DFT results

Compound & Symmetry & System & Method & Remark & Pd 3d XPS chemical shift vs. Pd on the Hf site (q = -2) [eV] \\
\hline
monoclinic HfO$_2$ & P2$_1$/c & Pd substitutional on Hf (PdHf), charge 0, atom: Pd with 6 O at 1.96 to 2.16 Å, part of the defect & PBEsol ΔSCF on r²SCAN geometries & such values missed their lab check, which had only other elements; less sure, as charge may have moved towards the hole & 2.94 \\